Computed values

* monoclinic CoNiRu₂Si₄Sr₄ (C2): r2SCAN+rVV10 electronic DOS in a window of about ±0.4 eV centered on the Fermi energy 0.612 states/eV per atom, energy relative to the ordered I4̄2m structure 9.501 meV/atom
* tetragonal intermetallic Hf₈NiAu₃ (P4/mmm): TM electronic DOS in a window of about ±0.4 eV centered on the Fermi energy 0.549 states/eV per atom